Relaxed structures from a DFT study of N on Al's site in AlN (P63mc)

They can include metastable forms, forms that only their symmetry keeps from distorting, and reference structures, such as a clean host or a free molecule. Many lattices were held, and may come from another functional. Learned potentials proposed many of the starting structures, and made any amorphous part.

A supercell with the defect (35 Al and 37 N atoms, charge +3, net moment 1 μB), relaxed in r2SCAN:
72
Lattice="-7.7678 -2.6908 -4.9789 7.7678 2.6908 -4.9789 4.6607 -8.0725 4.9789" pbc="T T T"
N -1.515 -0.907 -8.061
N 1.605 -0.92 -8.022
Al -3.097 -1.62 -7.483
Al 0.041 -1.795 -7.441
N 4.665 1.173 -5.661
N -1.571 -4.465 -5.614
N 1.55 -4.464 -5.562
N 4.656 -4.526 -5.576
N -3.087 -1.807 -5.637
N 0.08 -1.795 -5.55
N 3.457 -1.746 -5.442
Al 1.546 -6.285 -4.981
Al 4.67 -6.318 -4.974
Al -3.107 -3.577 -5.012
Al -0.007 -3.586 -4.96
Al -1.515 -0.889 -4.999
Al 6.271 1.835 -4.967
Al 3.121 -3.733 -4.929
Al 1.57 -0.841 -4.923
N 4.659 -1.472 -4.803
N 4.658 -1.173 -3.5
N -4.656 -6.26 -3.059
N -1.578 -6.252 -3.062
N 1.548 -6.291 -3.083
N 4.673 -6.295 -3.08
N 7.769 -6.268 -3.118
N 3.086 -3.638 -3.069
N 6.206 -3.62 -3.081
N -3.11 -3.542 -3.118
N -1.539 -0.889 -3.115
N 1.556 -0.907 -3.069
N 7.768 -0.892 -3.066
N -0.049 -3.606 -3.032
Al -3.101 -1.754 -2.56
Al -3.113 -7.197 -2.501
Al 3.115 -7.156 -2.486
Al 6.236 -7.177 -2.5
Al -0.018 -7.148 -2.503
Al -4.586 -4.474 -2.533
Al -1.633 -4.468 -2.53
Al 1.508 -4.517 -2.468
Al 4.655 -4.52 -2.458
Al 7.785 -4.497 -2.487
Al 3.021 -1.872 -2.504
Al 6.3 -1.859 -2.506
Al -0.023 -1.794 -2.487
Al 9.334 -1.795 -2.486
N -1.544 -9.886 -0.585
N -0.013 -7.159 -0.607
N 3.101 -7.174 -0.598
N 6.232 -7.181 -0.597
N 1.483 -4.48 -0.57
N 4.641 -4.491 -0.574
N 7.742 -4.452 -0.59
N 10.874 -4.472 -0.598
N 0.003 -1.793 -0.584
N 3.13 -1.798 -0.635
N -1.905 -4.427 -0.463
Al 0.001 -8.974 -0.024
Al -1.577 -6.418 0.042
Al 1.549 -6.282 0.013
Al 4.653 -6.288 0.002
Al 7.716 -6.228 0.005
Al 3.088 -3.598 0.002
Al 6.184 -3.574 -0.001
Al 1.58 -0.904 0.007
Al -0.008 -3.531 0.059
N 1.553 -6.271 1.907
N 4.67 -6.288 1.895
N 7.753 -6.28 1.891
Al 3.109 -7.173 2.476
Al 6.203 -7.181 2.506

A supercell with the defect (35 Al and 37 N atoms, charge +3, net moment 1 μB), relaxed in HSE06:
72
Lattice="-7.7678 -2.6908 -4.9789 7.7678 2.6908 -4.9789 4.6607 -8.0725 4.9789" pbc="T T T"
N -1.513 -0.902 -8.058
N 1.606 -0.921 -8.021
Al -3.097 -1.565 -7.451
Al 0.041 -1.796 -7.44
N 4.665 1.177 -5.662
N -1.573 -4.462 -5.619
N 1.548 -4.464 -5.563
N 4.657 -4.529 -5.575
N -3.087 -1.799 -5.625
N 0.08 -1.795 -5.549
N 3.464 -1.756 -5.448
Al 1.545 -6.285 -4.982
Al 4.67 -6.318 -4.974
Al -3.108 -3.576 -5.013
Al -0.008 -3.587 -4.961
Al -1.509 -0.885 -4.992
Al 6.273 1.838 -4.966
Al 3.12 -3.736 -4.931
Al 1.573 -0.843 -4.925
N 4.659 -1.5 -4.809
N 4.658 -1.221 -3.53
N -4.657 -6.26 -3.061
N 1.547 -6.293 -3.082
N 4.677 -6.295 -3.079
N 7.769 -6.268 -3.113
N -1.581 -6.249 -3.064
N 3.084 -3.643 -3.07
N 6.208 -3.623 -3.081
N -3.111 -3.541 -3.122
N -1.536 -0.887 -3.11
N 1.558 -0.907 -3.071
N 7.766 -0.892 -3.069
N -0.05 -3.607 -3.032
Al -3.101 -1.754 -2.564
Al -3.114 -7.197 -2.502
Al 6.236 -7.178 -2.498
Al -0.023 -7.14 -2.503
Al 3.121 -7.147 -2.486
Al -4.584 -4.476 -2.532
Al -1.637 -4.467 -2.529
Al 1.507 -4.518 -2.469
Al 4.657 -4.52 -2.458
Al 7.784 -4.497 -2.485
Al 3.019 -1.878 -2.509
Al 6.302 -1.863 -2.511
Al -0.021 -1.795 -2.486
Al 9.333 -1.795 -2.487
N -1.543 -9.887 -0.584
N -0.014 -7.159 -0.607
N 3.101 -7.173 -0.597
N 6.233 -7.182 -0.595
N 1.482 -4.48 -0.57
N 4.641 -4.491 -0.574
N 7.741 -4.451 -0.588
N 10.874 -4.471 -0.596
N 0.003 -1.794 -0.583
N 3.131 -1.798 -0.639
N -1.913 -4.436 -0.47
Al -0.004 -8.97 -0.016
Al -1.578 -6.419 0.041
Al 1.549 -6.282 0.013
Al 4.655 -6.287 0.003
Al 7.713 -6.225 0.006
Al 3.088 -3.597 0.001
Al 6.183 -3.571 -0.004
Al 1.582 -0.905 0.008
Al -0.009 -3.533 0.056
N 1.553 -6.272 1.907
N 4.671 -6.288 1.896
N 7.752 -6.275 1.893
Al 3.11 -7.171 2.479
Al 6.203 -7.182 2.508

A supercell with the defect (35 Al and 37 N atoms, charge +3, net moment 1 μB), relaxed in PBEsol:
72
Lattice="-7.7678 -2.6908 -4.9789 7.7678 2.6908 -4.9789 4.6607 -8.0725 4.9789" pbc="T T T"
N -1.514 -0.913 -8.061
N 1.606 -0.92 -8.02
Al 0.041 -1.796 -7.441
N -3.085 -1.817 -5.651
N 4.666 1.175 -5.658
N -1.572 -4.467 -5.608
N 1.547 -4.463 -5.561
N 4.655 -4.521 -5.579
N 0.085 -1.798 -5.548
N 3.468 -1.729 -5.43
N 5.855 -1.719 -5.43
Al 1.545 -6.285 -4.983
Al 4.673 -6.318 -4.974
Al -3.108 -3.577 -5.002
Al -0.01 -3.588 -4.956
Al -1.517 -0.896 -5.01
Al 6.269 1.831 -4.969
Al 3.118 -3.729 -4.929
Al 1.579 -0.844 -4.925
N 4.66 -1.451 -4.801
N 4.659 -1.136 -3.488
N -4.657 -6.259 -3.054
N -1.576 -6.253 -3.057
N 1.55 -6.291 -3.086
N 4.67 -6.296 -3.08
N 7.768 -6.266 -3.124
N 3.088 -3.632 -3.068
N 6.201 -3.615 -3.081
N -3.109 -3.539 -3.109
N -1.538 -0.89 -3.121
N 1.557 -0.906 -3.068
N 7.766 -0.893 -3.064
N -0.048 -3.608 -3.028
Al -3.114 -7.199 -2.505
Al -0.012 -7.156 -2.507
Al 3.111 -7.165 -2.489
Al 6.236 -7.176 -2.505
Al -4.586 -4.473 -2.523
Al -1.631 -4.469 -2.52
Al 1.51 -4.516 -2.468
Al 4.653 -4.519 -2.457
Al 7.783 -4.495 -2.491
Al 3.029 -1.863 -2.5
Al 6.291 -1.851 -2.502
Al -0.02 -1.794 -2.49
Al 9.33 -1.795 -2.486
Al -3.101 -1.749 -2.55
Al 4.671 1.016 -2.537
N -1.544 -9.887 -0.585
N -0.011 -7.159 -0.61
N 3.1 -7.177 -0.599
N 6.233 -7.182 -0.602
N 1.48 -4.481 -0.568
N 4.638 -4.492 -0.57
N 10.873 -4.469 -0.603
N 7.739 -4.448 -0.591
N 0.005 -1.794 -0.587
N 3.131 -1.799 -0.629
Al 0.009 -8.978 -0.034
Al -1.574 -6.417 0.039
Al 1.551 -6.284 0.011
Al 4.654 -6.292 -0.001
Al 7.72 -6.231 0.002
Al 3.083 -3.597 0.005
Al 6.179 -3.573 0.003
Al 1.58 -0.907 0.009
Al -0.017 -3.535 0.057
N 1.552 -6.271 1.906
N 4.669 -6.289 1.893
N 7.754 -6.286 1.89
Al 3.108 -7.176 2.47
Al 6.202 -7.182 2.504

A supercell with the defect (35 Al and 37 N atoms, charge +3, net moment 1 μB), relaxed in RPBE:
72
Lattice="-7.7678 -2.6908 -4.9789 7.7678 2.6908 -4.9789 4.6607 -8.0725 4.9789" pbc="T T T"
N -1.515 -0.915 -8.062
N 1.605 -0.92 -8.02
Al 0.041 -1.797 -7.441
N -3.085 -1.82 -5.653
N 4.666 1.168 -5.657
N -1.571 -4.467 -5.606
N 1.548 -4.462 -5.561
N 4.656 -4.52 -5.579
N 0.085 -1.799 -5.548
N 3.46 -1.724 -5.43
Al 1.545 -6.284 -4.984
Al 4.672 -6.317 -4.975
Al -3.108 -3.578 -5.002
Al -0.009 -3.588 -4.955
Al -1.519 -0.898 -5.012
Al 6.27 1.832 -4.969
Al 3.119 -3.729 -4.928
Al 1.576 -0.843 -4.924
N 4.66 -1.439 -4.799
N 4.659 -1.116 -3.475
N -4.657 -6.259 -3.054
N -1.575 -6.254 -3.056
N 1.55 -6.291 -3.087
N 4.669 -6.296 -3.08
N 7.769 -6.267 -3.125
N 3.088 -3.63 -3.067
N 6.201 -3.614 -3.081
N -3.109 -3.541 -3.108
N -1.539 -0.891 -3.121
N 1.556 -0.906 -3.067
N 7.767 -0.893 -3.063
N -0.047 -3.608 -3.028
Al -3.102 -1.75 -2.553
Al -3.114 -7.199 -2.505
Al -0.011 -7.159 -2.507
Al 3.11 -7.168 -2.49
Al 6.236 -7.176 -2.506
Al -4.588 -4.474 -2.526
Al -1.63 -4.47 -2.523
Al 1.51 -4.517 -2.467
Al 4.653 -4.519 -2.457
Al 7.783 -4.495 -2.491
Al 3.028 -1.862 -2.498
Al 6.292 -1.851 -2.499
Al -0.021 -1.794 -2.49
Al 9.331 -1.795 -2.486
Al 4.671 1.004 -2.542
N -1.544 -9.887 -0.585
N -0.01 -7.159 -0.61
N 3.1 -7.178 -0.599
N 6.233 -7.183 -0.603
N 1.48 -4.481 -0.568
N 4.638 -4.492 -0.57
N 10.873 -4.47 -0.603
N 7.74 -4.449 -0.591
N 0.005 -1.795 -0.587
N 3.131 -1.8 -0.627
N -1.905 -4.405 -0.452
Al 0.01 -8.979 -0.037
Al -1.574 -6.417 0.04
Al 1.551 -6.284 0.011
Al 4.654 -6.293 -0.002
Al 7.718 -6.231 0.002
Al 3.083 -3.598 0.005
Al 6.181 -3.574 0.003
Al 1.579 -0.906 0.009
Al -0.016 -3.535 0.058
N 1.552 -6.271 1.906
N 4.669 -6.289 1.893
N 7.756 -6.289 1.889
Al 3.108 -7.176 2.47
Al 6.203 -7.182 2.504
